Within LAK with a full core hole on r2SCAN geometries, an O atom (neighbours Zn at 1.84 Å (which has 3 O), Ga at 1.86 Å (4 O), Zn at 1.90 Å (4 O); 3.05 Å from the defect) at an O vacancy (charge +2; the missing O was bonded to 2 Ga and 1 Zn; nearest metals Zn at 2.8 Å, Ga at 3.0 Å, Ga at 3.1 Å, Ga at 3.1 Å and Zn at 3.1 Å) in low-density amorphous InGaZnO₄ (5.24 g/cm³) (broadened by 1 eV, energy scale aligned to the experimental peak of ZnO) (remark: such values missed their lab check; a learned potential made the glass; includes a lasting rearrangement of the glass) is found to have an O K-edge onset energy (σ = 0.25 Mb) of 531.93 eV, a centre of gravity of the oxygen K-edge X-ray absorption spectrum over 528–548 eV of 538.52 eV, a 1st peak energy in O K-XANES (of 3 peaks) of 535.0 eV, an O K-edge XAS peak position (peak 2 of 3) of 537.0 eV and an energy position of peak 3 of 3 in the O K-edge absorption spectrum of 543.7 eV.